Calculations on the (100) face of MgC2 (P42/mnm) (11.8 Å thick film) with DFT-r2SCAN yield a surface energy γ of 1.16 J m⁻².
Calculations on the (100) face of Zr2Co2Au (P4/mbm) (10.4 Å thick film) with DFT-r2SCAN yield a surface energy γ of 2.05 J m⁻².
With GAM, we obtain for the (110) surface of MgTiIrGa (F-43m) (15.3 Å film) (remark: doubtful: it includes the strain energy of another functional's geometry) a surface energy γ of 2.15 J m⁻².
With DFT-r2SCAN, we obtain for the (001) face of BaPdZn2 (Cmcm) (7.6 Å thick film) a surface energy γ of 0.73 J m⁻².